- ordered In0.6Al0.4Sb (Cm), In(Al)^× (site 1 of 2), 30-atom cell, from the pure elements: PET-MAD-S 1.6 (machine-learned potential) formation energy E_f -0.03 eV